| formula | symmetry | functional | ε_∞ (r2SCAN) |
|---|---|---|---|
| SrZn(CO₃)₂ | P-4n2 | r²SCAN | 2.57 |